Simulation summary

At the PBE+D3(BJ) level, Sb₈TeSe₄S₇ (Pm) shows a mixing enthalpy with respect to Pm Sb₈Se₅S₇ and Pm Sb₈Te₅S₇ of 1.561 meV per atom.